DFT results

amorphous GaZnO_x (Ga/Zn = 1/2), O atom (bonded to 1 Ga and 2 Zn at 1.83 to 1.95 Å), quenched structure 3, no defects; DFT (r2SCAN) (remark: such values missed their lab check; a learned potential made the glass; the sign means little, as η is near 1); quadrupole coupling C_Q of ¹⁷O: 4.39 MHz; field-gradient asymmetry η: 0.97
a-InGaZnO (In:Ga:Zn = 2:1:3), O atom (bonded to 3 In and 1 Zn at 1.99 to 2.37 Å), quenched structure 3, no defects; DFT (r2SCAN) (remark: such values missed their lab check; a learned potential made the glass); quadrupole coupling C_Q of ¹⁷O: 2.19 MHz; field-gradient asymmetry η: 0.06
amorphous GaZnO_x (Ga/Zn = 1/1), O atom (bonded to 2 Ga and 1 Zn; 2.01 Å from the defect) at an O vacancy (charge +2; the missing O was bonded to 1 Ga and 2 Zn; nearest metals Zn at 2.5 Å, Zn at 2.5 Å, Ga at 2.8 Å, Ga at 3.1 Å and Ga at 3.4 Å); LAK on r2SCAN geometries (remark: such values missed their lab check; a learned potential made the glass; includes a lasting rearrangement of the glass); quadrupole coupling C_Q of ¹⁷O: 4.31 MHz
amorphous Ga-Zn oxide (Ga:Zn = 5:1), O atom (bonded to 3 Ga; 2.99 Å from the defect) (the higher in coupling of 2 such) at interstitial H (charge -1; as H on metal; nearest metals Ga at 1.6 Å, Zn at 1.9 Å, Ga at 3.0 Å, Ga at 3.2 Å and Ga at 3.2 Å); HSE06 on r2SCAN geometries (remark: such values missed their lab check; a learned potential made the glass; usually not the lowest form at this charge); quadrupole coupling C_Q of ¹⁷O: 4.70 MHz
amorphous In-Zn oxide (In:Zn = 5:1), O atom (bonded to 2 In and 2 Zn; 2.71 Å from the defect) at interstitial H (charge +1; as a hydroxyl; nearest metals In at 2.4 Å, In at 2.6 Å, Zn at 2.8 Å, In at 2.8 Å and In at 2.8 Å); LAK on r2SCAN geometries (remark: such values missed their lab check; a learned potential made the glass; the sign means little, as η is near 1); quadrupole coupling C_Q of ¹⁷O: 3.33 MHz
amorphous In-Zn oxide (In:Zn = 1:5), O atom (bonded to 1 In and 3 Zn; 3.71 Å from the defect) at an O vacancy holding one H (charge -1; as H on metal; the missing O was bonded to 1 In and 3 Zn; nearest metals Zn at 1.7 Å, Zn at 1.9 Å, In at 2.1 Å, Zn at 2.6 Å and Zn at 2.9 Å); LAK on r2SCAN geometries (remark: such values missed their lab check; a learned potential made the glass; it may ionize in a larger cell; metals trap two of the electrons, and in HSE06 such forms are almost never as stable as charge +1; the sign means little, as η is near 1); quadrupole coupling C_Q of ¹⁷O: -2.33 MHz
a-InGaZnO (In:Ga:Zn = 4:1:1), O atom (bonded to 3 In and 2 Zn; 2.73 Å from the defect) at interstitial H (charge -1; as H on metal; nearest metals Ga at 1.6 Å, In at 2.0 Å, In at 3.1 Å, In at 3.3 Å and In at 3.4 Å); LAK on r2SCAN geometries (remark: such values missed their lab check; a learned potential made the glass; usually not the lowest form at this charge; includes a lasting rearrangement of the glass); quadrupole coupling C_Q of ¹⁷O: -2.27 MHz
amorphous InGaO_x (In/Ga = 1/5), O atom (bonded to 1 In and 2 Ga; 3.09 Å from the defect) at an O vacancy holding two H (charge 0; as two H on metals; the missing O was bonded to 3 Ga; nearest metals Ga at 1.9 Å, Ga at 1.9 Å, Ga at 2.1 Å, Ga at 3.1 Å and Ga at 3.6 Å); LAK on r2SCAN geometries (remark: such values missed their lab check; a learned potential made the glass); quadrupole coupling C_Q of ¹⁷O: 4.42 MHz